C4H4I2HgN2 in C2/c; LDA (remark: doubtful: it includes the strain energy of another functional's geometry); formation energy: -0.2 eV per atom